Computed values

Q: What does transition-state theory on r²SCAN+rVV10 give for the reaction O-H* + SiMe2(NMe2)2 → O-SiMe2(NMe2)* + HNMe2 (SiMe2(NMe2)2 = bis(dimethylamino)dimethylsilane) on a-Al₂O₃ with an OH site density of 7.2 sites/nm² (lateral cell area 1.11 nm², under 10 Pa of gas) (remark: this method missed its lab check on sticking probabilities; one patch of a glass that a learned potential made; the slab has a lower form)?
A: The log10 of the rate constant of the reverse reaction in s⁻¹ at 250 °C is 1.9.

Task: estimate the transition-state theory on rev-vdW-DF2//r²SCAN+rVV10 result for the reaction MoF6 → MoF4* + F* + F* at a full inhibitor layer of butanal (bound by butanal → C4H7O* + ½ H2; 5.9 per nm²) on bare Mo(110) (1.54 nm² cell, gas at 10 Pa) (remark: not checked against measurements; each molecule is taken to wait as the bound ion; from a constrained structure, not a true saddle; the inhibitors move aside, over an unknown barrier; the top may be a constrained point on the way into the layer; with estimated vibrations).
Answer: log10 of the rate constant of the reverse reaction in s⁻¹ at 400 °C -6.9 and log10 of the reactive sticking coefficient at 400 °C -9.5

Task: estimate the transition-state theory on rev-vdW-DF2//r²SCAN+rVV10 result for the reaction Ru(acac)2(CO)2 → C12H13O6Ru* + H* (by C-H scission; Ru(acac)2(CO)2 = bis(acetylacetonato)dicarbonylruthenium) on bare Pt(111) (1.67 nm² cell, gas at 10 Pa) (remark: this method missed its lab check on sticking probabilities).
Answer: log10 of the rate constant of the reverse reaction in s⁻¹ at 250 °C 3.4

Q: What does transition-state theory on optB88-vdW//r²SCAN+rVV10 give for the reaction Ru(PhEt)(Et-chd) → C16H21Ru* + H* (by C-H scission, with further changes of bonds; Ru(PhEt)(Et-chd) = (1-ethyl-1,4-cyclohexadiene)(ethylbenzene)ruthenium) on bare C54-TiSi2(001) (1.57 nm² cell, gas at 10 Pa) (remark: r2SCAN+rVV10 missed its lab check on sticking probabilities; a lower path may exist; crowded by its periodic images; other bonds change too; the slab has a lower form)?
A: The log10 of the rate constant of the reverse reaction in s⁻¹ at 250 °C is 10.4 and the log10 of the reactive sticking coefficient at 250 °C is 0.0.

Task: estimate the transition-state theory on r²SCAN+rVV10 result for the reaction Ru(C6H6)* + H2 → RuH(C6H6·H)* on hydroxylated monoclinic ZrO2(-111), with 4.5 bridging OH per nm², carrying the product of Ru(C6H6)(chd) → Ru(C6H6)* + chd (lateral cell area 1.33 nm², under 10 Pa of gas) (remark: not checked against measurements; a lower path may exist; the path runs on past a lower product; with estimated vibrations).
Answer: log10 of the rate constant of the reverse reaction in s⁻¹ at 250 °C 10.0

Task: estimate the transition-state theory on rev-vdW-DF2//r²SCAN+rVV10 result for the reaction [C4H9S]* + MoO2Br2 → Br* + [C4H9S]MoO2Br* at a full inhibitor layer of butanethiol (bound by BuSH → C4H9S* + ½ H2; 6.1 per nm²), less one molecule per cell, on clean (110) surface of tungsten (lateral cell area 1.48 nm², under 10 Pa of gas) (remark: not checked against measurements; from a constrained structure, not a true saddle; the reference layer relaxed to a lower form; the top may be a constrained point on the way into the layer; with estimated vibrations).
Answer: log10 of the rate constant of the reverse reaction in s⁻¹ at 400 °C -10.2 and log10 of the reactive sticking coefficient at 400 °C -5.1

Q: What does transition-state theory on r²SCAN+rVV10 give for the reaction 2 PC6H6O3* → PC6H6O2* + PC6H5O3* + HO* at a full inhibitor layer of phenylphosphonic acid (bound by PhPO3H2 → PC6H6O3* + ½ H2; 4.7 per nm²) on clean (111) surface of copper (cell footprint 1.48 nm²) (remark: this method missed its lab check on layers' densities and losses; other bonds change too; the products may lie far above their lowest places; with estimated vibrations)?
A: The log10 of the rate constant of the reverse reaction in s⁻¹ at 250 °C is 9.7.

Task: estimate the transition-state theory on optB88-vdW//r²SCAN+rVV10 result for the reaction O-H* + MoO2Cl2 → O-MoO2Cl* + HCl at a full inhibitor layer of pyridine (bound by pyridine → C5H4N* + H*; 2.0 per nm²), less one molecule per cell, on a-MoO₃ surface (4.1 OH nm⁻²) representing the native oxide of molybdenum (lateral cell area 1.46 nm², under 10 Pa of gas) (remark: not checked against measurements; a lower path may exist; a structure isn't fully relaxed; from a constrained structure, not a true saddle; one patch of a glass that a learned potential made; the constraint may raise the top; with estimated vibrations).
Answer: log10 of the rate constant of the reverse reaction in s⁻¹ at 400 °C 4.1

Q: What does transition-state theory on r²SCAN+rVV10 give for the reaction Mo(cht)(CO)3 → C10H7MoO3* + H* (by C-H scission, on the surface's metal atoms; Mo(cht)(CO)3 = tricarbonyl(cycloheptatriene)molybdenum) at a full inhibitor layer of pyridine (bound by pyridine → C5H4N* + ½ H2; 4.5 per nm²) on bare TiN(100) (1.78 nm² cell, gas at 10 Pa) (remark: not checked against measurements; a higher saddle may lie on the way; other bonds change too; with estimated vibrations)?
A: The log10 of the rate constant of the reverse reaction in s⁻¹ at 250 °C is -2.2.

Q: What does transition-state theory on rev-vdW-DF2//r²SCAN+rVV10 give for the reaction Mo(PhEt)2 → C16H19Mo* + H* (by C-H scission, on the surface's metal atoms; Mo(PhEt)2 = bis(ethylbenzene)molybdenum) on distorted bare cubic TaN(100) surface (lateral cell area 1.54 nm², under 10 Pa of gas) (remark: this method missed its lab check on sticking probabilities; a higher saddle may lie on the way; a structure isn't fully relaxed; its electronic state is in doubt; the ideal slab's distortion is peculiar to this cell)?
A: The log10 of the rate constant of the reverse reaction in s⁻¹ at 250 °C is -0.7 and the log10 of the reactive sticking coefficient at 250 °C is 0.0.

Task: estimate the transition-state theory on optB88-vdW//r²SCAN+rVV10 result for the reaction HfCp(NMe2)3 → C11H22HfN3* + H* (by C-H scission; HfCp(NMe2)3 = (cyclopentadienyl)tris(dimethylamido)hafnium) on clean NiAl(110) (lateral cell area 0.92 nm², under 10 Pa of gas) (remark: r2SCAN+rVV10 missed its lab check on sticking probabilities).
Answer: log10 of the rate constant of the reverse reaction in s⁻¹ at 250 °C 5.1 and log10 of the reactive sticking coefficient at 250 °C -7.1

Q: What does transition-state theory on optB88-vdW//r²SCAN+rVV10 give for the reaction Ni(dmap)2 → C10H23N2NiO2* + H* (by C-H scission; Ni(dmap)2 = bis(1-dimethylamino-2-propoxo)nickel) on bare Ru(0001) (1.57 nm² cell, gas at 10 Pa) (remark: r2SCAN+rVV10 missed its lab check on sticking probabilities; its electronic state is in doubt; with estimated vibrations)?
A: The log10 of the rate constant of the reverse reaction in s⁻¹ at 250 °C is 1.1.

Task: estimate the transition-state theory on r²SCAN+rVV10 result for the reaction HfCl4 → HfCl3* + Cl* on amorphous HfO2 with 6.7 F per nm² (1.19 nm² cell, gas at 10 Pa) (remark: this method missed its lab check on sticking probabilities; a lower path may exist; an unconfirmed saddle; one patch of a glass that a learned potential made; the saddle may be that of another motion; the slab has a lower form; with estimated vibrations).
Answer: log10 of the rate constant of the reverse reaction in s⁻¹ at 250 °C 7.5

Q: What does transition-state theory on r²SCAN+rVV10 give for the reaction HfCl4 → HfCl3* + Cl* at a full inhibitor layer of aniline (bound by aniline → C6H6N* + ½ H2; 3.4 per nm²), less one molecule per cell, on bare WC(0001), W-terminated (lateral cell area 0.88 nm², under 10 Pa of gas) (remark: not checked against measurements; from a constrained structure, not a true saddle; the layer has a lower form; with estimated vibrations)?
A: The log10 of the rate constant of the reverse reaction in s⁻¹ at 250 °C is 10.7 and the log10 of the reactive sticking coefficient at 250 °C is 0.0.

Q: What does transition-state theory on optB88-vdW//r²SCAN+rVV10 give for the reaction Ru(PhEt)(Et-chd) → Ru(PhEt)* + Et-chd (Ru(PhEt)(Et-chd) = (1-ethyl-1,4-cyclohexadiene)(ethylbenzene)ruthenium) on Cl/Si(100)-(2×1) at one Cl per dimer atom (lateral cell area 1.18 nm², under 10 Pa of gas) (remark: r2SCAN+rVV10 missed its lab check on sticking probabilities; a lower path may exist; a spin crossing wasn't calculated; crowded by its periodic images)?
A: The log10 of the rate constant of the reverse reaction in s⁻¹ at 250 °C is 7.6 and the log10 of the reactive sticking coefficient at 250 °C is -15.1.

Q: What does transition-state theory on optB88-vdW//r²SCAN+rVV10 give for the reaction MoF6 → MoF5* + F* on clean (111) surface of iridium (lateral cell area 1.02 nm², under 10 Pa of gas) (remark: r2SCAN+rVV10 missed its lab check on sticking probabilities; a higher saddle may lie on the way; the product is barely a minimum; the saddle may be that of another motion)?
A: The log10 of the rate constant of the reverse reaction in s⁻¹ at 250 °C is 11.9.